DFT results

AgAu6Al2 (Amm2) / r²SCAN / optical absorption per unit volume of a small spherical particle in water between 400 and 700 nm: 19 μm²/μm³ / optical absorption per unit volume of a small spherical particle in water between 700 and 1350 nm: 3.1 μm²/μm³
intermetallic LaMgNi₂ (P6₃/mmc, hexagonal) / r²SCAN / optical absorption per unit volume of a small spherical particle in water between 400 and 700 nm: 19 μm²/μm³ / optical absorption per unit volume of a small spherical particle in water between 700 and 1350 nm: 6.0 μm²/μm³
Ti2MnIr2ZnAl2 (P-4m2) / r²SCAN / optical absorption per unit volume of a small spherical particle in water between 400 and 700 nm: 7.7 μm²/μm³ / optical absorption per unit volume of a small spherical particle in water between 700 and 1350 nm: 2.4 μm²/μm³
intermetallic SrAg₄In₈ (I4/mmm, tetragonal) / r²SCAN / optical absorption per unit volume of a small spherical particle in water between 400 and 700 nm: 9.2 μm²/μm³ / optical absorption per unit volume of a small spherical particle in water between 700 and 1350 nm: 2.2 μm²/μm³
intermetallic HfZn₂Al₅ (C2/m, monoclinic) / r²SCAN / optical absorption per unit volume of a small spherical particle in water between 400 and 700 nm: 8.3 μm²/μm³ / optical absorption per unit volume of a small spherical particle in water between 700 and 1350 nm: 3.2 μm²/μm³
intermetallic SrLa₈Co₂ (C2/m, monoclinic) / r²SCAN / optical absorption per unit volume of a small spherical particle in water between 400 and 700 nm: 17 μm²/μm³ / optical absorption per unit volume of a small spherical particle in water between 700 and 1350 nm: 4.5 μm²/μm³
intermetallic Ba₂In₂Sn₇ (C2/m, monoclinic) / r²SCAN / optical absorption per unit volume of a small spherical particle in water between 400 and 700 nm: 13 μm²/μm³ / optical absorption per unit volume of a small spherical particle in water between 700 and 1350 nm: 4.3 μm²/μm³
intermetallic La₂Co (R3̄m, rhombohedral) / r²SCAN / optical absorption per unit volume of a small spherical particle in water between 400 and 700 nm: 14 μm²/μm³ / optical absorption per unit volume of a small spherical particle in water between 700 and 1350 nm: 5.6 μm²/μm³
intermetallic ScCrRh₂ (P4/mmm, tetragonal) / r²SCAN / optical absorption per unit volume of a small spherical particle in water between 400 and 700 nm: 17 μm²/μm³ / optical absorption per unit volume of a small spherical particle in water between 700 and 1350 nm: 5.3 μm²/μm³
intermetallic Ba₄ZnIn₃ (P4/mmm, tetragonal) / r²SCAN / optical absorption per unit volume of a small spherical particle in water between 400 and 700 nm: 37 μm²/μm³ / optical absorption per unit volume of a small spherical particle in water between 700 and 1350 nm: 6.7 μm²/μm³
intermetallic Sc₂Zn₃In₃ (Pm, monoclinic) / r²SCAN / optical absorption per unit volume of a small spherical particle in water between 400 and 700 nm: 14 μm²/μm³ / optical absorption per unit volume of a small spherical particle in water between 700 and 1350 nm: 4.3 μm²/μm³
Y₆Ge₂PSe₃ (C2/m, monoclinic) / r²SCAN / optical absorption per unit volume of a small spherical particle in water between 400 and 700 nm: 14 μm²/μm³ / optical absorption per unit volume of a small spherical particle in water between 700 and 1350 nm: 5.7 μm²/μm³
intermetallic CaMg₉Zn₂ (I4₁/amd, tetragonal) / r²SCAN / optical absorption per unit volume of a small spherical particle in water between 400 and 700 nm: 8.8 μm²/μm³ / optical absorption per unit volume of a small spherical particle in water between 700 and 1350 nm: 2.1 μm²/μm³
Mg3CuAu4 (P4/mmm) / r²SCAN / optical absorption per unit volume of a small spherical particle in water between 400 and 700 nm: 14 μm²/μm³ / optical absorption per unit volume of a small spherical particle in water between 700 and 1350 nm: 2.0 μm²/μm³
intermetallic YHf₂In₄ (I4/mmm, tetragonal) / r²SCAN / optical absorption per unit volume of a small spherical particle in water between 400 and 700 nm: 14 μm²/μm³ / optical absorption per unit volume of a small spherical particle in water between 700 and 1350 nm: 6.4 μm²/μm³
calcium ruthenium rhodium germanide (Ca₂RuRhGe₂) (P4̄m2, tetragonal) / r²SCAN / optical absorption per unit volume of a small spherical particle in water between 400 and 700 nm: 18 μm²/μm³ / optical absorption per unit volume of a small spherical particle in water between 700 and 1350 nm: 4.9 μm²/μm³